DFT results

Re-for-Ta substitution in amorphous Ru50Ta50, mean over sites; RPBE on r2SCAN geometries (remark: not checked against measurements; a learned potential made the glass; only 2 sites gave a value; sites were chosen for an easy hop of the host's atom); energy barrier for hopping into an adjacent Ta vacancy: 1.58 eV
Rh-for-Ta substitution in amorphous Ta2N, mean over sites; RPBE on r2SCAN geometries (remark: not checked against measurements; a learned potential made the glass; only 2 sites gave a value; sites were chosen for an easy hop of the host's atom); energy barrier for hopping into an adjacent Ta vacancy: 0.55 eV
Mo-for-Ta substitution in amorphous Ru37Ta37N26, mean over sites; r2SCAN meta-GGA (remark: not checked against measurements; a learned potential made the glass; only 2 sites gave a value; sites were chosen for an easy hop of the host's atom); energy barrier for hopping into an adjacent Ta vacancy: 1.55 eV
Pt-for-Ta substitution in amorphous Ta2N, mean over sites; r2SCAN meta-GGA (remark: not checked against measurements; a learned potential made the glass; sites were chosen for an easy hop of the host's atom); energy barrier for hopping into an adjacent Ta vacancy: 0.55 eV
Cu-for-Ta substitution in amorphous Ta50Si20N30, mean over sites; r2SCAN meta-GGA (remark: not checked against measurements; a learned potential made the glass; some hops end in hardly any well; sites were chosen for an easy hop of the host's atom); energy barrier for hopping into an adjacent Ta vacancy: 0.45 eV; activation energy offset from tantalum self-diffusion by vacancy hopping (migration energy difference minus vacancy binding energy): -1.45 eV
Ru-for-Ta substitution in amorphous Ta50C25N25, mean over sites; RPBE on r2SCAN geometries (remark: not checked against measurements; a learned potential made the glass; some hops end in hardly any well; sites were chosen for an easy hop of the host's atom); energy barrier for hopping into an adjacent Ta vacancy: 0.80 eV; activation energy offset from tantalum self-diffusion by vacancy hopping (migration energy difference minus vacancy binding energy): 0.12 eV
Pd-for-Ta substitution in amorphous TaN, mean over sites; PBEsol on r2SCAN geometries (remark: not checked against measurements; a learned potential made the glass; some hops end in hardly any well; sites were chosen for an easy hop of the host's atom); energy barrier for hopping into an adjacent Ta vacancy: 0.16 eV
In-for-Ta substitution in amorphous Ta50Si20N30, mean over sites; PBEsol on r2SCAN geometries (remark: not checked against measurements; a learned potential made the glass; some hops end in hardly any well; sites were chosen for an easy hop of the host's atom); energy barrier for hopping into an adjacent Ta vacancy: 0.66 eV; activation energy offset from tantalum self-diffusion by vacancy hopping (migration energy difference minus vacancy binding energy): -1.60 eV
B-for-Ta substitution in amorphous Ru50Ta50, mean over sites; r2SCAN meta-GGA (remark: not checked against measurements; a learned potential made the glass; only 1 site gave a value; sites were chosen for an easy hop of the host's atom); energy barrier for hopping into an adjacent Ta vacancy: 0.93 eV
P-for-Ta substitution in amorphous Ta36Si14N50, mean over sites; PBEsol on r2SCAN geometries (remark: not checked against measurements; a learned potential made the glass; only 1 site gave a value; sites were chosen for an easy hop of the host's atom); energy barrier for hopping into an adjacent Ta vacancy: 1.41 eV
Cu-for-Ta substitution in amorphous Ta2N, mean over sites; PBEsol on r2SCAN geometries (remark: not checked against measurements; a learned potential made the glass; only 1 site gave a value; sites were chosen for an easy hop of the host's atom); energy barrier for hopping into an adjacent Ta vacancy: 0.24 eV
Rh on Ta's site in amorphous TaC, mean over sites; PBEsol on r2SCAN geometries (remark: not checked against measurements; a learned potential made the glass; some hops don't start from their lowest state; sites were chosen for an easy hop of the host's atom); energy barrier for hopping into an adjacent Ta vacancy: 0.67 eV
Al on Ta's site in amorphous Ru50Ta50, mean over sites; PBEsol on r2SCAN geometries (remark: not checked against measurements; a learned potential made the glass; only 2 sites gave a value; sites were chosen for an easy hop of the host's atom); energy barrier for hopping into an adjacent Ta vacancy: 0.32 eV
Zr-for-Ta substitution in amorphous TaN, mean over sites; PBEsol on r2SCAN geometries (remark: not checked against measurements; a learned potential made the glass; some hops don't start from their lowest state; sites were chosen for an easy hop of the host's atom); energy barrier for hopping into an adjacent Ta vacancy: 0.96 eV
Ru-for-Ta substitution in amorphous Ta36Si14N50, mean over sites; r2SCAN meta-GGA (remark: not checked against measurements; a learned potential made the glass; only 1 site gave a value; sites were chosen for an easy hop of the host's atom); energy barrier for hopping into an adjacent Ta vacancy: 1.29 eV
Cu-for-Ta substitution in amorphous Ru37Ta37N26, mean over sites; r2SCAN meta-GGA (remark: not checked against measurements; a learned potential made the glass; some hops don't start from their lowest state; only 2 sites gave a value; sites were chosen for an easy hop of the host's atom); energy barrier for hopping into an adjacent Ta vacancy: 0.32 eV
Mg-for-Ta substitution in amorphous Ta50N32O18, mean over sites; RPBE on r2SCAN geometries (remark: not checked against measurements; a learned potential made the glass; other atoms move most in some hops; sites were chosen for an easy hop of the host's atom); energy barrier for hopping into an adjacent Ta vacancy: 0.34 eV; activation energy offset from tantalum self-diffusion by vacancy hopping (migration energy difference minus vacancy binding energy): -1.33 eV
Si on Ta's site in amorphous Ta4N5, mean over sites; PBEsol on r2SCAN geometries (remark: not checked against measurements; a learned potential made the glass; sites were chosen for an easy hop of the host's atom); energy barrier for hopping into an adjacent Ta vacancy: 0.62 eV
Cu on Ta's site in amorphous Ta4N5, mean over sites; RPBE on r2SCAN geometries (remark: not checked against measurements; a learned potential made the glass; only 1 site gave a value; sites were chosen for an easy hop of the host's atom); energy barrier for hopping into an adjacent Ta vacancy: 0.40 eV
Al-for-Ta substitution in amorphous TaC, mean over sites; PBEsol on r2SCAN geometries (remark: not checked against measurements; a learned potential made the glass; some hops don't start from their lowest state; some hops end in hardly any well; sites were chosen for an easy hop of the host's atom); energy barrier for hopping into an adjacent Ta vacancy: 0.18 eV
In on Ta's site in amorphous Ta36Si14N50, mean over sites; RPBE on r2SCAN geometries (remark: not checked against measurements; a learned potential made the glass; other atoms move most in some hops; only 1 site gave a value; sites were chosen for an easy hop of the host's atom); energy barrier for hopping into an adjacent Ta vacancy: 0.72 eV
Mo-for-Ta substitution in amorphous Ta4N5, mean over sites; r2SCAN meta-GGA (remark: not checked against measurements; a learned potential made the glass; the electronic state varies in some hops; sites were chosen for an easy hop of the host's atom); energy barrier for hopping into an adjacent Ta vacancy: 0.99 eV; activation energy offset from tantalum self-diffusion by vacancy hopping (migration energy difference minus vacancy binding energy): 0.45 eV
K on Ta's site in amorphous TaN, mean over sites; RPBE on r2SCAN geometries (remark: not checked against measurements; a learned potential made the glass; other atoms move most in some hops; some hops don't start from their lowest state; only 1 site gave a value; sites were chosen for an easy hop of the host's atom); energy barrier for hopping into an adjacent Ta vacancy: 0.03 eV
Re on Ta's site in amorphous Ta36Si14N50, mean over sites; PBEsol on r2SCAN geometries (remark: not checked against measurements; a learned potential made the glass; the electronic state varies in some hops; only 1 site gave a value; sites were chosen for an easy hop of the host's atom); energy barrier for hopping into an adjacent Ta vacancy: 1.66 eV; activation energy offset from tantalum self-diffusion by vacancy hopping (migration energy difference minus vacancy binding energy): 1.69 eV
La-for-Ta substitution in amorphous Ta50Si20N30, mean over sites; PBEsol on r2SCAN geometries (remark: not checked against measurements; a learned potential made the glass; some hops end in hardly any well; only 1 site gave a value; sites were chosen for an easy hop of the host's atom); energy barrier for hopping into an adjacent Ta vacancy: 1.27 eV; activation energy offset from tantalum self-diffusion by vacancy hopping (migration energy difference minus vacancy binding energy): -1.66 eV
Zn on Ta's site in amorphous Ta4N5, mean over sites; PBEsol on r2SCAN geometries (remark: not checked against measurements; a learned potential made the glass; only 1 site gave a value; sites were chosen for an easy hop of the host's atom); energy barrier for hopping into an adjacent Ta vacancy: 0.34 eV; activation energy offset from tantalum self-diffusion by vacancy hopping (migration energy difference minus vacancy binding energy): -0.38 eV
La-for-Ta substitution in amorphous Ta4N5, mean over sites; r2SCAN meta-GGA (remark: not checked against measurements; a learned potential made the glass; sites were chosen for an easy hop of the host's atom); energy barrier for hopping into an adjacent Ta vacancy: 1.19 eV
Rh-for-Ta substitution in amorphous TaN, mean over sites; PBEsol on r2SCAN geometries (remark: not checked against measurements; a learned potential made the glass; sites were chosen for an easy hop of the host's atom); energy barrier for hopping into an adjacent Ta vacancy: 0.34 eV